Simulation summary

Task: estimate the optB88-vdW result for Nb2V2C3 (space group R3m).
Answer: average DOS within approximately ±0.4 eV of the Fermi level 0.605 states/eV per atom

Q: What does r²SCAN give for the (001) surface of YCoGe₂ (space group Cmcm, no. 63) (8.2 Å slab)?
A: The average DOS within approximately ±0.2 eV of the Fermi level is 0.626 states/eV per atom.

Task: estimate the HSE result for the (100) surface of KAu₃Sn₃ (space group Pmmn, no. 59) (7.0 Å slab).
Answer: E_vac − E_F 3.61 eV

Q: What does LDA give for ZrSnPtS₆ (space group Cm, no. 8) (remark: doubtful: it includes the strain energy of another functional's geometry)?
A: The formation energy from the elements is -0.88 eV/atom.

Q: What does EAM (force field) give for the (110) surface of MgPd₅Ag₄ (space group P4/mmm, no. 123) (4.5 Å slab)?
A: The surface formation energy is 0.97 J m-2.

Q: What does HSE give for the (100) surface of MoCoNi₂Si₅ (space group I4̄m2, no. 119) (7.5 Å slab)?
A: The E_vac − E_F is 4.49 eV.

Task: estimate the LDA result for a (001) film of ZrIr4Sn6 (about 10 Å thick (on the ordered crystal's own axes), with Pb for the outermost Sn).
Answer: E_vac − E_F 4.22 eV

Task: estimate the r²SCAN result for the (001) surface of UPb2TeO8 (space group P21/c) (7.9 Å film).
Answer: ionization potential 6.18 eV

Task: estimate the TM result for pyrochlore lanthanum zirconate.
Answer: calculated largest gap near E_F 4.016 eV and calculated occupied-unoccupied gap 4.016 eV

Q: What does GGA-PBEsol give for a sheet of SrBiSe2F?
A: The CBM depth below vacuum is 4.45 eV.

Q: What does HISS give for the (100) surface of CaInO₂Cl (space group C2/m, no. 12) (5.4 Å slab)?
A: The CBM depth below vacuum is 4.49 eV.

Task: estimate the r²SCAN+SOC result for the point defect Au(Pt) (site 2 of 3) in Pt₃Al (space group P4/mbm, no. 127) (substitution level 1/24).
Answer: average DOS within approximately ±0.4 eV of the Fermi level 0.488 states/eV per atom

Q: What does HSE give for V₁₁Fe (space group Immm, no. 71)?
A: The average DOS within approximately ±0.4 eV of the Fermi level is 1.049 states/eV per atom.

Q: What does HSE give for titanium aluminide (space group Pmma, no. 51)?
A: The average DOS within approximately ±0.2 eV of the Fermi level is 0.700 states/eV per atom.

Task: estimate the TM result for SrPd₃Au₂ (space group P6/mmm, no. 191).
Answer: average DOS within approximately ±0.4 eV of the Fermi level 0.591 states/eV per atom

Task: estimate the GGA-PBEsol result for FeSnPb (space group Ima2, no. 46).
Answer: volume 19.7 Å³/atom